At the r²SCAN+rVV10 level, HfCl4 adsorbed on a full inhibitor layer of CF3C2H4SH (bound by CF3C2H4SH → C3H4SF3* + ½ H2; 6.1 per nm²), less one molecule per cell, on clean Cu(111) (1.48 nm² periodic slab model) (remark: not checked against measurements; the reference layer relaxed to a lower form) shows a molecular adsorption energy (negative if bound) of -0.44 eV.